Y₃Co₄As₄ [Immm, no. 71] by GGA-PBEsol (remark: without LO-TO splitting) -> maximum zone-center phonon frequency (no LO-TO splitting) 357 cm^-1